Calculated properties

Compound & System & Method & Result \\
\hline
second intermediate in the cleavage of the Si–Ge bond of the SiGe cluster model SiH2(GeH3)-GeH3 by OH⁻ in aqueous solution & 3 further explicit waters, etchant at 1 mol/L, associative path; at this point: with the bond broken and a new group on the center & B3LYP-D4/C-PCM & Si-Ge distance (bond to the leaving group) 4.155 Å; Si-O distance (new bond) 1.663 Å; angle between the new bond and the bond to the leaving group 90 degrees \\
the third intermediate in the aqueous cleavage of the Si-Ge bond of SiHF2-GeH3 (a cluster model of SiGe) by HF2⁻ & 3 further explicit waters, etchant at 1 mol/L, associative path; at this point: with the bond broken and a new group on the center & B3LYP-D4/C-PCM & Si-Ge distance (bond to the leaving group) 4.494 Å \\
TS2 for NH3-assisted Si–Ge hydrolysis of SiH2(GeH3)-GeH3 (SiGe cluster model) in water & 3 further explicit waters, etchant at 1 mol/L, direct path with no adduct; at this point: H transfer & B3LYP-D4/C-PCM & Si-Ge distance (bond to the leaving group) 4.165 Å; magnitude of the imaginary frequency 1321 cm-1 \\
1st intermediate of Si-Ge cleavage by aq. NH2O⁻ (SiH2(GeH3)-GeH3, cluster model for SiGe) & 3 further explicit waters, etchant at 1 mol/L, associative path; at this point: adduct & B3LYP-D4/C-PCM & Si-Ge distance (bond to the leaving group) 2.566 Å; Si-O distance (new bond) 1.865 Å; angle between the new bond and the bond to the leaving group 174 degrees \\
the first transition state in the aqueous oxidation of the Si-Ge bond of SiH2(OH)-Ge(GeH3)3 (a cluster model of SiGe) by peracetic acid & 3 further explicit waters, etchant at 1 mol/L, multistep oxidation; at this point: Si-O forms and H transfer & B3LYP-D4/C-PCM & Si-Ge distance (bond to the leaving group) 2.420 Å; magnitude of the imaginary frequency 92 cm-1; Si-O distance (forming bond) 2.088 Å; angle between the forming bond and the bond to the leaving group 90 degrees \\
third transition state in the aqueous cleavage of the Si-Ge bond of Si(GeH3)3-GeH3 (a cluster model of SiGe) by F⁻ & 3 further explicit waters, etchant at 1 mol/L, associative path; at this point: Si-O forms and H transfer & B3LYP-D4/C-PCM & Si-Ge distance (bond to the leaving group) 4.260 Å; magnitude of the imaginary frequency 1298 cm-1; Si-O distance (forming bond) 1.951 Å; angle between the forming bond and the bond to the leaving group 42 degrees \\
third transition state in the aqueous cleavage of the Si-Ge bond of Si(OSiH3)(GeH3)2-GeH3 (a cluster model of SiGe under its native oxide) by HF2⁻ & 3 further explicit waters, etchant at 1 mol/L, associative path; at this point: Si-F forms and H transfer & B3LYP-D4/C-PCM & Si-Ge distance (bond to the leaving group) 6.610 Å; magnitude of the imaginary frequency 82 cm-1; Si-F distance (forming bond) 2.344 Å; angle between the forming bond and the bond to the leaving group 42 degrees \\
the second intermediate in the aqueous cleavage of the Si-Ge bond of Si(GeH3)3-GeH3 (a cluster model of SiGe) by HF & 3 further explicit waters, etchant at 1 mol/L, associative path; at this point: with the bond broken and a new group on the center & B3LYP-D4/C-PCM & Si-Ge distance (bond to the leaving group) 3.850 Å; Si-F distance (new bond) 1.677 Å; angle between the new bond and the bond to the leaving group 177 degrees \\
the first transition state in the aqueous cleavage of the Si-Ge bond of SiH(GeH3)(OH)-GeH3 (a cluster model of SiGe) by water & 3 further explicit waters, in pure water, direct path with no adduct; at this point: Si-O forms, Si-Ge breaks and H transfer & B3LYP-D4/C-PCM & Si-Ge distance (bond to the leaving group) 3.104 Å; magnitude of the imaginary frequency 68 cm-1; Si-O distance (forming bond) 1.722 Å; angle between the forming bond and the bond to the leaving group 178 degrees \\
TS2 for H3PO4-assisted Si–Ge hydrolysis of Si(GeH3)(OH)2-GeH3 (SiGe cluster model) in water & 3 further explicit waters, etchant at 1 mol/L, associative path; at this point: Si-Ge breaks and H transfer & B3LYP-D4/C-PCM & Si-Ge distance (bond to the leaving group) 3.010 Å; magnitude of the imaginary frequency 95 cm-1 \\
1st intermediate of Si-Ge cleavage by aq. HF2⁻ (Si(SiH3)2(OH)-GeH3, cluster model for SiGe) & 3 further explicit waters, etchant at 1 mol/L, associative path; at this point: adduct & B3LYP-D4/C-PCM & Si-Ge distance (bond to the leaving group) 2.402 Å; Si-F distance (new bond) 1.824 Å; angle between the new bond and the bond to the leaving group 91 degrees \\
transition state in the aqueous oxidation of the Si-Ge bond of SiH2(GeH3)-GeH3 (a cluster model of SiGe) by peracetic acid & 3 further explicit waters, etchant at 1 mol/L, one-step oxidation; at this point: Si-O forms, Ge-O forms, Si-Ge breaks, O-O breaks and H transfer & B3LYP-D4/C-PCM & Si-Ge distance (bond to the leaving group) 2.489 Å; magnitude of the imaginary frequency 514 cm-1; Si-O distance (forming bond) 1.856 Å; angle between the forming bond and the bond to the leaving group 73 degrees \\
intermediate in the aqueous oxidation of the Si-Ge bond of SiH2(GeH3)-GeH3 (a cluster model of SiGe) by HO2⁻ & 3 further explicit waters, etchant at 1 mol/L, multistep oxidation; at this point: adduct & B3LYP-D4/C-PCM & Si-Ge distance (bond to the leaving group) 2.409 Å; Si-O distance (new bond) 1.847 Å; angle between the new bond and the bond to the leaving group 87 degrees \\
intermediate in the aqueous oxidation of the Si-Ge bond of Si(GeH3)3-GeH3 (a cluster model of SiGe) by H2O2 & 3 further explicit waters, etchant at 1 mol/L, multistep oxidation; at this point: adduct & B3LYP-D4/C-PCM & Si-Ge distance (bond to the leaving group) 2.544 Å; Si-O distance (new bond) 1.991 Å; angle between the new bond and the bond to the leaving group 176 degrees \\
TS2 for Si–Ge bond cleavage in SiH(SiH3)2-GeH3 (SiGe cluster model) by aqueous OH⁻ & 3 further explicit waters, etchant at 1 mol/L, associative path; at this point: Si-Ge breaks & B3LYP-D4/C-PCM & Si-Ge distance (bond to the leaving group) 2.762 Å; magnitude of the imaginary frequency 97 cm-1 \\
SiH2(GeH3)–GeH3 molecule in water & bond at the dash intact, prior to any attack & B3LYP-D4/C-PCM & Si-Ge distance (bond to the leaving group) 2.390 Å \\
aqueous Si(GeH3)F2-GeH3 & before any attack on the bond shown by the dash & B3LYP-D4/C-PCM & Si-Ge distance (bond to the leaving group) 2.396 Å \\
gaseous Si(GeH3)(OMe)3⁺ & doublet, cation of: (germyl)trimethoxysilane & ωB97X-D3(BJ) & Si-Ge distance 2.624 Å; Si-O distance (center to ligand) 1.589 Å; Ge-Si-O angle 100 degrees; O-Si-O angle 117 degrees \\
second transition state in the aqueous cleavage of the Si-Ge bond of Si(OSiH3)(GeH3)2-GeH3 (a cluster model of SiGe under its native oxide) by OH⁻ & 3 further explicit waters, etchant at 1 mol/L, associative path; at this point: Si-Ge breaks & B3LYP-D4/C-PCM & Si-Ge distance (bond to the leaving group) 3.160 Å; magnitude of the imaginary frequency 52 cm-1 \\
first intermediate in the aqueous cleavage of the Si-Ge bond of Si(GeH3)(OH)2-GeH3 (a cluster model of SiGe) by HF with acetic acid & 3 further explicit waters, etchant at 1 mol/L, its parts already together, associative path; at this point: adduct & B3LYP-D4/C-PCM & Si-Ge distance (bond to the leaving group) 2.396 Å; Si-F distance (new bond) 1.916 Å; angle between the new bond and the bond to the leaving group 85 degrees \\
intermediate in the aqueous oxidation of the Si-Ge bond of Si(GeH3)(OH)2-GeH3 (a cluster model of SiGe) by H2O2 with HCl & 3 further explicit waters, etchant at 1 mol/L, its parts already together, multistep oxidation; at this point: adduct & B3LYP-D4/C-PCM & Si-Ge distance (bond to the leaving group) 2.408 Å \\
the second transition state in the aqueous cleavage of the Si-Ge bond of SiF3-GeH3 (a cluster model of SiGe) by water & 3 further explicit waters, in pure water, associative path; at this point: Si-Ge breaks and 2 H transfers & B3LYP-D4/C-PCM & Si-Ge distance (bond to the leaving group) 3.268 Å; magnitude of the imaginary frequency 151 cm-1 \\
second transition state in the aqueous oxidation of the Si-Ge bond of SiH(GeH3)(OH)-GeH3 (a cluster model of SiGe) by H2O2 & 3 further explicit waters, etchant at 1 mol/L, multistep oxidation; at this point: H transfer & B3LYP-D4/C-PCM & Si-Ge distance (bond to the leaving group) 2.399 Å; magnitude of the imaginary frequency 502 cm-1 \\
first intermediate in H3PO4-induced Si–Ge bond rupture in water for a Si(GeH3)(OH)2–GeH3 cluster representing SiGe & 3 further explicit waters, etchant at 1 mol/L, associative path; at this point: adduct & B3LYP-D4/C-PCM & Si-Ge distance (bond to the leaving group) 2.410 Å \\
first transition state for cleavage of the Si–Ge bond in the SiGe cluster model SiH(GeH3)(SiH3)-GeH3 by OH⁻ in aqueous solution & 3 further explicit waters, etchant at 1 mol/L, direct path with no adduct; at this point: Si-O forms, Si-Ge breaks and H transfer & B3LYP-D4/C-PCM & Si-Ge distance (bond to the leaving group) 2.433 Å; magnitude of the imaginary frequency 102 cm-1; Si-O distance (forming bond) 2.496 Å; angle between the forming bond and the bond to the leaving group 176 degrees \\
third transition state in the aqueous cleavage of the Si-Ge bond of Si(OSiH3)2(GeH3)-GeH3 (a cluster model of SiGe under its native oxide) by F⁻ & 3 further explicit waters, etchant at 1 mol/L, associative path; at this point: Si-O forms & B3LYP-D4/C-PCM & Si-Ge distance (bond to the leaving group) 4.751 Å; magnitude of the imaginary frequency 89 cm-1; Si-O distance (forming bond) 2.319 Å; angle between the forming bond and the bond to the leaving group 42 degrees \\
TS3 for Si–Ge bond cleavage in Si(GeH3)(OH)2-GeH3 (SiGe cluster model) by aqueous NH2O⁻ & 3 further explicit waters, etchant at 1 mol/L, associative path; at this point: H transfer & B3LYP-D4/C-PCM & Si-Ge distance (bond to the leaving group) 4.201 Å; magnitude of the imaginary frequency 1377 cm-1 \\
second transition state in the aqueous oxidation of the Si-Ge bond of SiH2(OH)-GeH3 (a cluster model of SiGe) by H2O2 & 3 further explicit waters, etchant at 1 mol/L, multistep oxidation; at this point: 2 H transfers & B3LYP-D4/C-PCM & Si-Ge distance (bond to the leaving group) 2.433 Å; magnitude of the imaginary frequency 463 cm-1 \\
second transition state in the aqueous oxidation of the Si-Ge bond of Si(GeH3)(OH)2-GeH3 (a cluster model of SiGe) by ClO⁻ & 3 further explicit waters, etchant at 1 mol/L, multistep oxidation; at this point: Ge-O forms, Si-Ge breaks and O-Cl breaks & B3LYP-D4/C-PCM & Si-Ge distance (bond to the leaving group) 2.471 Å; magnitude of the imaginary frequency 212 cm-1 \\
the first transition state in the aqueous oxidation of the Si-Ge bond of Si(SiH3)2(OH)-GeH3 (a cluster model of SiGe) by HO2⁻ & 3 further explicit waters, etchant at 1 mol/L, multistep oxidation; at this point: Si-O forms & B3LYP-D4/C-PCM & Si-Ge distance (bond to the leaving group) 2.435 Å; magnitude of the imaginary frequency 90 cm-1; Si-O distance (forming bond) 2.358 Å; angle between the forming bond and the bond to the leaving group 176 degrees \\
1st intermediate of Si-Ge cleavage by aq. HF2⁻ (Si(GeH3)2F-GeH3, cluster model for SiGe) & 3 further explicit waters, etchant at 1 mol/L, associative path; at this point: adduct & B3LYP-D4/C-PCM & Si-Ge distance (bond to the leaving group) 2.397 Å \\
first intermediate in HF-induced Si–Ge bond rupture in water for a Si(GeH3)2(OH)–GeH3 cluster representing SiGe & 3 further explicit waters, etchant at 1 mol/L, associative path; at this point: adduct & B3LYP-D4/C-PCM & Si-Ge distance (bond to the leaving group) 2.518 Å; Si-F distance (new bond) 1.839 Å; angle between the new bond and the bond to the leaving group 174 degrees \\